Simulation summary

When trigonal YLaAl₂O₆ (space group P3̄m1) is calculated with DFT-PBE, the formation energy is -3.16 eV per atom.
When orthorhombic RuIr₂NbO₈ (space group Cmm2) is calculated with SevenNet-l3i5 (machine-learned potential), the formation energy is -1.28 eV per atom.
We ran DFT (LDA) on Zn6SnPbO2 (space group Fm-3m) (remark: doubtful: it includes the strain energy of another functional's geometry) and found that its formation energy is -0.12 eV per atom.
When GaB3N2P2 (space group P21/m) is calculated with PBE+D3 (remark: doubtful: it includes the strain energy of another functional's geometry), the formation energy is -0.08 eV per atom.
When rhombohedral WSeTe (space group R3m) is calculated with rev-vdW-DF2, the formation energy is -0.21 eV per atom.
We ran DFT (LDA) on hexagonal Na₃Cl₂I (space group P6̄m2) and found that its formation energy is -1.75 eV per atom.
When hexagonal Mg₆LuHf (space group P6̄m2) is calculated with r2SCAN+rVV10 (remark: doubtful: it includes the strain energy of another functional's geometry), the formation energy is 0.07 eV per atom.
When monoclinic PtZnSe₂ (space group C2/m) is calculated with PET-MAD-S 1.6 (machine-learned potential), the formation energy is -0.40 eV per atom.
We ran PET-OMat-S (machine-learned potential) on NaCl-type SnAs and found that its formation energy is -0.05 eV per atom.
When orthorhombic TiV₂NbO₈ (space group Cmmm) is calculated with revPBE (remark: doubtful: it includes the strain energy of another functional's geometry), the formation energy is -2.47 eV per atom.
When monoclinic TiNbGe₂Si₂ (space group C2) is calculated with DFT-PBEsol, the formation energy is -0.55 eV per atom.
When NbCrAlC (space group P63mc) is calculated with DFT-PBE (remark: doubtful: it includes the strain energy of another functional's geometry), the formation energy is -0.34 eV per atom.
We ran PW91 on orthorhombic Ta₂W₂C₃N (space group Fmm2) (remark: doubtful: it includes the strain energy of another functional's geometry) and found that its formation energy is -0.41 eV per atom.
When trigonal HfTa₂S₅Se (space group P3m1) is calculated with r2SCAN+rVV10 (remark: doubtful: it includes the strain energy of another functional's geometry), the formation energy is -1.37 eV per atom.
We ran DFT-r2SCAN on orthorhombic Hf₃MoN₂ (space group Amm2) (remark: doubtful: it includes the strain energy of another functional's geometry) and found that its formation energy is -1.16 eV per atom.
When tetragonal TlCdVF₆ (space group P4₂nm) is calculated with PBE+U, the formation energy is -2.69 eV per atom.
We ran DFT-PBE on rhombohedral Bi₂RuFeO₆ (space group R3) and found that its formation energy is -1.05 eV per atom.
When orthorhombic ordered Hf₀.₅Ti₀.₅C (space group Pmmn) is calculated with DFT-PBEsol, the formation energy is -0.93 eV per atom.
When hexagonal ordered Si₀.₅Ge₀.₅ (space group P6₃/mmc) is calculated with PBE+D2 (remark: doubtful: it includes the strain energy of another functional's geometry), the formation energy is 0.31 eV per atom.
When Sn3Ge5Se7Te (space group Pm) is calculated with PBE+D2 (remark: doubtful: it includes the strain energy of another functional's geometry), the formation energy is -0.32 eV per atom.
We ran DFT-PBEsol on trigonal HfRuN₂ (space group P3̄m1) and found that its formation energy is -0.49 eV per atom.
We ran DFT (LDA) on CoNiGe2 (space group Pmc21) and found that its formation energy is -0.38 eV per atom.
When Hf5S8Se2 (space group P-3m1) is calculated with DFT-PBEsol (remark: doubtful: it includes the strain energy of another functional's geometry), the formation energy is -1.63 eV per atom.
When trigonal AuBiTe₂ (space group P3m1) is calculated with rev-vdW-DF2, the formation energy is 0.10 eV per atom.